## monoclinic HfO2, Zr at the Hf position neighboring an O vacancy (ZrHf–VO), charge +1, spin 1/2, on the O site with 3 Hf at a mean 2.08 Å, about C1 symmetry, nucleus: Hf with 6 O at 2.03 to 2.16 Å, 4.1 Å from the atom with the most spin
r²SCAN on HSE06 geometries results
remark: the isotropic part lacks core polarization
A_iso(¹⁷⁷Hf): 94.7 MHz
¹⁷⁷Hf dipolar HFC A_dip (A∥ = A_iso + 2A_dip): 7.94 MHz